Calculated properties

amorphous SiO2 surface with an OH density of 4.1 nm⁻², reaction [C2H3O2]* + Ru(dmpd)2 → dmpd* + [C2H3O2]Ru(dmpd) (Ru(dmpd)2 = bis(2,4-dimethylpentadienyl)ruthenium) at a full inhibitor layer of acetic acid (bound by AcOH + OH* → C2H3O2* + H2O; 3.4 per nm²), 1.45 nm² supercell, gas pressure 10 Pa by transition-state theory on ωB97M-V//r²SCAN+rVV10 (remark: not checked against measurements; a higher saddle may lie on the way; from a constrained structure, not a true saddle; one patch of a glass that a learned potential made; the by-product is still bonded; the slab has a lower form; with estimated vibrations) → log10 of the site-normalised net rate (s⁻¹) at 150 °C, parallel reactions not considered -34.3, log10 of the site-normalised net rate (s⁻¹) at 250 °C, parallel reactions not considered -28.0, log10 of the site-normalised net rate (s⁻¹) at 350 °C, parallel reactions not considered -23.8